DFT results

* h-BN (P63/mmc), Be on B's site next to Be on B's site, at the measured lattice, charge -1, spin 1/2, about C2 symmetry, nucleus: B with 3 N at 1.41 to 1.44 Å, 1.41 Å from the atom with the most spin: hybrid DFT (HSE06) C_Q(¹¹B) 3.88 MHz, EFG asymmetry parameter η 0.06, N↑ − N↓ in the atom's Voronoi cell 0.006 electrons, net s-electron spin within the atom's projector augmented-wave sphere -0.005 electrons, spin-up minus spin-down p occupation in the atom's PAW sphere -0.010 electrons